Calculated properties

- SrBe(OH)$_{4}$ (I4$_{1}$/acd): DFT (r2SCAN) (remark: has imaginary modes; without LO-TO splitting) maximum zone-center phonon frequency (no LO-TO splitting) 3838 cm^-1
- Al$_{2}$SnS$_{4}$ (Cccm), mobile electrons: HSE06 with spin–orbit coupling largest ratio of power factor to scattering time at room temperature 5.1 ×10¹⁰ W/(m K² s), largest ratio of power factor to scattering time at 600 K 16 ×10¹⁰ W/(m K² s), largest ratio of power factor to scattering time at 900 K 28 ×10¹⁰ W/(m K² s)
- GeRuSe (Pmn2$_{1}$): r2SCAN with spin–orbit coupling (remark: The undoped crystal's own electrons and holes change the coefficient by 10 μV/K or more up to 10¹⁸ per cm³ at 600 K and up to 10²⁰ at 900 K, and the second set's often at heavier doping and lower temperature too. Those values, of which some even have their sign reversed, hang on the gap, and on giving electrons and holes the same relaxation time. r2SCAN usually makes a gap too narrow. HSE06 gives these bands a gap of 1.10 eV) intrinsic S at T = 600 K (DOS scattering model) -448 μV/K, intrinsic S at T = 900 K (DOS scattering model) -326 μV/K
- BaPdWO$_{6}$ (P312): DFT (r2SCAN) highest LO frequency of the IR-active modes 687 cm^-1
- BaGdCuSe$_{3}$ (Cmcm): r2SCAN+rVV10 average on-site IFC (Ba) 65 N/m, average on-site IFC (Gd) 125 N/m, average on-site IFC (Cu) 54 N/m, average on-site IFC (Se) 100 N/m
- MgIn2SnAs4 (I-42m): r2SCAN+rVV10 and r2SCAN single-crystal elastic constant C11 80.4 GPa, single-crystal elastic constant C12 46.3 GPa, single-crystal elastic constant C13 46.6 GPa, single-crystal elastic constant C33 79.0 GPa, single-crystal elastic constant C44 36.3 GPa, single-crystal elastic constant C66 35.1 GPa
- Mg$_{3}$AsN (P4/mbm): r2SCAN with spin–orbit coupling intrinsic charge-carrier density (n$_{i}$, 900 K) 3.3e+14 cm^-3
- NaPd$_{3}$Si$_{2}$ (Imm2): r2SCAN with spin–orbit coupling (remark: The undoped crystal's own electrons and holes change the coefficient by 10 μV/K or more up to 10²¹ per cm³ at 300 K, up to 10²¹ at 600 K and up to 10²¹ at 900 K, and the second set's often at heavier doping and lower temperature too. Those values, of which some even have their sign reversed, hang on the overlap, and on giving electrons and holes the same relaxation time. HSE06 gives these bands no gap) Seebeck coefficient S of the undoped material at room temperature -9 μV/K, Seebeck coefficient S of the undoped material at 600 K -14 μV/K, Seebeck coefficient S of the undoped material at 900 K -18 μV/K